Simulation summary

When an O atom (bonded to 3 Ga at 1.87 to 1.99 Å) in Ga2O3 in the amorphous phase (quenched, defect-free, sample ID 1) is calculated with LAK on r2SCAN geometries (remark: such values missed their lab check; a learned potential made the glass; the sign means little, as η is near 1), the electric quadrupole coupling constant C_Q of the O-17 nucleus is -2.97 MHz.
We ran B2GP-PLYP-D3(BJ)//ωB97X-D3(BJ) on the gas-phase electron-impact dissociative ionization e + NbH2 → NbH⁺ + H + 2e (remark: not checked against measurements) and found that its 0 K thermochemical threshold energy is 9.63 eV.
When Zn-doped Ru(0001) (one substitutional dopant, site 2.1 Å below the surface) is calculated with r2SCAN+rVV10 on rescaled rev-vdW-DF2 geometries (remark: the same calculation in rev-vdW-DF2 missed its lab check on pure metals), the ΔE_sub (Zn from Zn(s), Ru to Ru(s)) is 0.38 eV and the segregation energy relative to the equivalent site 4.2 Å below the surface (negative if this site is favored) is -0.02 eV.
When the reaction O-H* + Ru(EtCp)2 → O-Ru(EtCp)* + EtCpH (Ru(EtCp)2 = bis(ethylcyclopentadienyl)ruthenium) at a full inhibitor layer of butylphosphonic acid (bound by BuPO3H2 + OH* → PC4H10O3* + H2O; 1.4 per nm²), less one molecule per cell, on amorphous WO3 with 4.1 OH per nm² (a model of tungsten's native oxide) (1.46 nm² cell, gas at 10 Pa) is calculated with transition-state theory on optB88-vdW//r2SCAN+rVV10 (remark: not checked against measurements; from a constrained structure, not a true saddle; one patch of a glass that a learned potential made; the separated products may be too high; with estimated vibrations), the log10 of net reaction events per site per second at 150 °C, disregarding competing reactions is -2.7, the log10 of net reaction events per site per second at 250 °C, disregarding competing reactions is 1.4 and the log10 of net reaction events per site per second at 350 °C, disregarding competing reactions is 2.3.
We ran r2SCAN with half a core hole on an O atom (neighbours Ga at 1.79 Å (which has 4 O), Ga at 1.88 Å (5 O), Zn at 2.01 Å (5 O)) in a-InGaZnO4 (cooling rate 270 K/ps) (defect-free melt-quenched model 4, after rearrangement to a lower-energy configuration, 1 eV broadening, energies calibrated against the measured peak of ZnO) (remark: not checked against measurements; a learned potential made the glass) and found that its maximum cross-section σ_max of the 1st of 2 O K-edge absorption peaks is 1.39 Mb and its oxygen K-edge photoabsorption cross section at peak 2 of 2 is 0.80 Mb.
We ran r2SCAN meta-GGA on substitutional P on the N site next to interstitial Ga in hexagonal gallium nitride (net charge +3 e) and found that its Bader atomic charge at a single Ga site (distance to defect centre: 1.2 Å) is 1.44 e, its Ga Bader charge (mean of 2 atoms, 2.0 Å from defect centre) is 1.42 e, its N Bader charge (mean of 2 atoms, 2.4 Å from defect centre) is -1.63 e, its N Bader charge (mean of 2 atoms, 2.7 Å from defect centre) is -1.59 e, its Bader atomic charge at a single Ga site (distance to defect centre: 2.7 Å) is 1.57 e and its Ga QTAIM charge (single atom, 3.0 Å from the defect centre, lower-valued of 2 site types there) is 1.48 e.
When the reaction Al(N(CH3)2)Cl* → Al(N(CH3)2)* + Cl* on Al-terminated RuAl(100) is calculated with optB88-vdW//rev-vdW-DF2 (remark: this method puts whole depositions too far uphill), the energy of reaction with all species adsorbed separately is 0.20 eV.
When a Zn atom (bonded to 4 O; 3.07 Å from the defect) at an O vacancy holding one H (charge -1; as H on metal; the missing O was bonded to 3 In and 1 Zn; nearest metals In at 1.7 Å, Zn at 2.0 Å, Zn at 2.2 Å, Zn at 2.7 Å and Zn at 3.0 Å) in In-Zn-O in the amorphous phase (In:Zn at. ratio 1:3) is calculated with LAK on r2SCAN geometries (remark: such values missed their lab check; a learned potential made the glass; it may ionize in a larger cell; metals trap two of the electrons, and in HSE06 such forms are almost never as stable as charge +1), the ⁶⁷Zn quadrupole coupling constant (C_Q) is 12.4 MHz.
When substitutional P on the Ge site next to substitutional P on the Si site in zinc blende Si0.5Ge0.5 (an ordered alloy, charge 0, atom: Ge with 1 P at 2.35 Å and 3 Si at 2.37 to 2.42 Å, 2.4 Å from the defect) is calculated with HSE06 ΔSCF on r2SCAN geometries (remark: such values missed their lab check; one k-point can split like atoms by about 0.3 eV), the Ge 2p core-level shift relative to the perfect crystal is 0.19 eV.
We ran HISS + transition-state theory with a kT/h prefactor on an O vacancy near the interface of SiO2 on Si(001) (model 2) (5.0 Å into the amorphous SiO2 from interface 1, total charge 0, reaction: Si-Si + H2O → Si-OH + H-Si) (remark: one path at one site in one model; may include a change elsewhere in the stack; not checked against measurements) and found that its base-10 logarithm of the zero-point-corrected forward rate in s⁻¹ at 125 °C is -3.8, its base-10 logarithm of the zero-point-corrected forward rate in s⁻¹ at 400 °C is 3.3, its log10 k_r (s⁻¹, ZPE-corrected, T = 125 °C) is -29.8 and its log10 k_r (s⁻¹, ZPE-corrected, T = 400 °C) is -12.1.
When a surface Mo atom (bonded to 2 O and 10 Mo, and to O of the adsorbate; 1.1 Å below the adsorbate-free surface's top heavy atom; Mo-O 2.04 to 2.07 Å, Mo-Mo 2.60 to 3.16 Å, Mo-adsorbate O 2.34 Å; one of 2 alike) beside reacted hexafluoroacetylacetone (enol) (split into C5HF6O2 (on Mo) and H (on O)) on O(2×1)/Mo(110) with threefold-hollow adsorption at θ_O = 0.5 (at a coverage of 0.89/nm²) is calculated with PBEsol ΔSCF on r2SCAN+rVV10 geometries (remark: its lab check passed, but had no case like this; other products may be lower), the Mo 3d5/2 BE (vs. E_F, one-point calibration to experiment) is 228.24 eV and the XPS chemical shift of Mo 3d5/2 from the substrate component is 0.34 eV.
When gaseous MgCp(NHMe) (name: (cyclopentadienyl)(methylamido)magnesium) is calculated with binary-encounter-Bethe (BEB) theory on Hartree-Fock orbitals with an ωB97M-V threshold (remark: not checked against measurements), the total electron-impact ionization cross section at 50 eV is 18.2 Å², the total electron-impact ionization cross section at 70 eV is 19.0 Å², the total electron-impact ionization cross section at 100 eV is 18.3 Å², the total electron-impact ionization cross section at 200 eV is 14.3 Å², the total electron-impact ionization cross section at 500 eV is 8.29 Å² and the total electron-impact ionization cross section at 1000 eV is 5.00 Å².
When gaseous BHCl (name: chlorohydridoboron) is calculated with ωB97M-V//ωB97X-D3(BJ), the AIE is 7.43 eV.
When the reaction O-H* + SiH3(NiPr2) → O-SiH3* + HNiPr2 (SiH3(NiPr2) = (diisopropylamino)silane) on OH-terminated amorphous SiO2 (4.1 OH nm⁻²) (1.45 nm² supercell, gas pressure 10 Pa) is calculated with transition-state theory on r2SCAN+rVV10 (remark: this method missed its lab check on sticking probabilities; one patch of a glass that a learned potential made; the reference surface relaxed to a lower form; the slab has a lower form), the Arrhenius E_a of the reaction from the adsorbed state at 250 °C is 0.31 eV, the log10 of the pre-exponential factor for the reaction from the adsorbed state in s⁻¹ at 250 °C is 12.5, the log10 of the rate constant from the adsorbed state in s⁻¹ at 250 °C is 9.5, the log10 k_r (reverse reaction, k_r in s⁻¹) at 250 °C is 8.6 and the log10 of the reactive uptake coefficient at 250 °C is -0.4.
When AuAl (No. 11) is calculated with r2SCAN+SOC + Boltzmann transport (remark: the same calculation in r2SCAN missed its lab check), the ρ_xx at 673 K (phonon-limited, along a) is 50.1 uOhm cm, the phonon-limited resistivity at 673 K, yy component, along b is 39.1 uOhm cm, the electron–phonon-limited resistivity ρ_zz(673 K) is 21.5 uOhm cm, the phonon-limited ρ_xz at T = 673 K is 1.77 uOhm cm and the average electrical resistivity over crystal directions at 673 K, phonon scattering only is 32.5 uOhm cm.
We ran r2SCAN + transition-state theory with r2SCAN vibrations on interstitial Zr in Al3Zr (zirconium trialuminide) (No. 221) (remark: this method missed its lab check on diffusion in compounds) and found that its log10 of the defect diffusion coefficient in cm²/s at 300 °C is -18.4.
When Mg in place of one Ta atom 4.6 Å below the Ta(110) surface is calculated with BEEF-vdW on rescaled rev-vdW-DF2 geometries (remark: the same calculation in rev-vdW-DF2 missed its lab check on pure metals), the ΔE_sub (Mg from Mg(s), Ta to Ta(s)) is 1.07 eV.
When the aqueous Sn(OH)3-OSn(OH)3 + NH3 reaction (Sn–O cleavage, SnO2 cluster model) (explicit solvation by 3 further H2O, 1 mol dm⁻³ etchant, mechanism in which the metal first coordinates the new ligand) is calculated with LC-ωPBE-D3(BJ)/SMD//B3LYP-D4 (remark: this method missed its lab check; the change with temperature is unreliable; the metal has fewer neighbors than in many solids, so may react far more easily than its film; the metal may hold too few waters; ωB97M-V's barriers on metals are below measured ones; forms with a further bridge, which can be much lower, were left out), the decadic logarithm of the Eyring–Polanyi rate per bond in s⁻¹ at 80 °C with etchant at 1 mol dm⁻³ is 4.3.
When the transition state of the gas-phase abstraction Ru(CH2CHCHCH2)(PhEt) + CH3 → Ru(cyclo[C(CHCH3)CHCHCHCHCH])(CH2CHCHCH2) + CH4 (doublet path; PhEt: ethylbenzene) is calculated with ωB97X-D3(BJ), the magnitude of ν_imag is 1757 cm^-1, the q_Hirshfeld (first reactant fragment) is 0.01 e and the integrated spin density on the atoms of reactant 1 is 0.47.
When the formation of CH* and C* from CHC* on the Mo/N-terminated (001) facet of β-phase Mo2N is calculated with optB88-vdW//rev-vdW-DF2 (remark: the same calculation in rev-vdW-DF2 missed its lab check; the saddle has no imaginary mode on a rigid slab; a much lower path may exist), the barrier height from the adsorbed reactant to the transition state is 1.69 eV.
We ran B2GP-PLYP-D3(BJ)//ωB97X-D3(BJ) on the gas-phase EI fragmentation pathway TaO(NH2) + e⁻ → [TaO]⁺ + NH2 + 2e⁻ (remark: not checked against measurements) and found that its 0 K thermochemical threshold energy is 11.88 eV.
We ran r2SCAN meta-GGA on oxygen displaced off-center from the tungsten lattice site in W5Si3 (pentatungsten trisilicide) (No. 140) (W-16k site) (remark: not checked against measurements) and found that its ΔE_f relative to the most stable O site (W-rich limit set by E_f = 0 for a native defect) is 0.63 eV, its ΔE_f relative to the most stable O site (Si-rich limit set by E_f = 0 for a native defect) is 0.23 eV and its formation energy relative to the most stable O site, at the midpoint of the chemical potential range is 0.23 eV.
We ran r2SCAN-D4//PBE0-D3(BJ) on the gas-phase reaction SiCl3CH3 → SiCl2CH2 + HCl (remark: the same calculation in ωB97M-V missed its lab check on main-group barriers; the saddle lies below the separated products) and found that its activation enthalpy of an individual reaction step at 298 K is 324.7 kJ/mol.
We ran scalar-relativistic r2SCAN on an isolated system of one neutral copper atom and one neutral silver atom (lowest state found, E(AB) − E(A) − E(B)) (remark: not checked against measurements) and found that its interatomic potential energy U(r) at r = 0.3 Å is 8565.3 eV, its interatomic potential energy U(r) at r = 0.35 Å is 5752.0 eV, its interatomic potential energy U(r) at r = 0.4 Å is 3994.1 eV, its interatomic potential energy U(r) at r = 0.45 Å is 2877.0 eV, its interatomic potential energy U(r) at r = 0.5 Å is 2082.9 eV and its interatomic potential energy U(r) at r = 0.6 Å is 1086.3 eV.